Simulation summary

Formula & Space group & Case & Functional & Remark & Heat of formation [eV per atom] & measured \\
\hline
VTiO4 & Pnc2 & - & SCAN & doubtful: it includes the strain energy of another functional's geometry & -3.01 & - \\
NaLi2Si & I4/mmm & - & r2SCAN meta-GGA & doubtful: it includes the strain energy of another functional's geometry & -0.09 & - \\
CoMnLa2Si2 & P-4m2 & - & DFT (PBEsol) & - & -0.63 & - \\
Li2Mg2BiAs & Pmm2 & 3 + 3 superlattice & PET-OMat-S (machine-learned potential) & - & -0.50 & - \\
PtIrMo6 & P-4m2 & 2 + 2 superlattice & DFT (PBE) & - & -0.11 & - \\
ordered Hg0.5Zn0.5Se & R3m & - & DFT (PBE) & - & -0.42 & - \\
SnPdAg2 & Pmn21 & - & r2SCAN meta-GGA & doubtful: it includes the strain energy of another functional's geometry & -0.16 & - \\
ordered Ta0.5Nb0.5C & P-6m2 & - & DFT (PBE) & - & -0.22 & - \\
CuPt-ordered InAs0.5Sb0.5 & - & - & AM05 & - & -0.15 & - \\
ordered Hg0.5Mg0.25Zn0.25S & P3m1 & 2 + 2 superlattice & DFT (PBEsol) & - & -0.62 & - \\
V2Ni & Fm-3m & - & RPBE & doubtful: it includes the strain energy of another functional's geometry & 0.47 & - \\
calcium dichloride & Fm-3m & - & DFT (PBEsol) & - & -2.42 & CaCl2 (Pnnm): formation enthalpy = -795 kJ/mol (standard enthalpy, from Born-Haber cycle data) \\
NbSSe & - & ultrathin sheet & DFT-LDA & - & -0.98 & - \\
In2B2N2SbAs & R3m & 1 + 1 superlattice & PET-OMat-S (machine-learned potential) & - & 0.01 & - \\
NiMnAs & Pmm2 & - & DFT (PBEsol) & - & -0.22 & - \\
ordered Ba0.5Sr0.5Cd2As2 & P-3m1 & 1 + 1 superlattice & DFT (PBE) & - & -0.64 & - \\